Simulation summary

a regular Ga-O bond near the interface of amorphous SiO2 on β-Ga2O3(-201), 0.0 Å into the β-Ga2O3 from interface 1, total charge 0, reaction: Ga-O + HF → Ga-F + H-O by RPBE (remark: one path at one site in one model; may include a change elsewhere in the stack; not checked against measurements) -> energy of the initial state relative to the neutral site alone and HF in the gas 0.74 eV, energy of the final state relative to the neutral site alone and HF in the gas 1.16 eV
V_O near the interface of orthorhombic Hf$_{0.5}$Zr$_{0.5}$O$_{2}$ with its (100) face on amorphous SiO$_{2}$, 5.0 Å into the amorphous SiO2 from interface 1, total charge 0, reaction: Si-Si + HF → Si-F + H-Si by RPBE (remark: one path at one site in one model; may include a change elsewhere in the stack; not checked against measurements) -> energy of the initial state relative to the neutral site alone and HF in the gas -0.14 eV, energy of the transition state relative to the neutral site alone and HF in the gas 1.37 eV, energy of the final state relative to the neutral site alone and HF in the gas -1.51 eV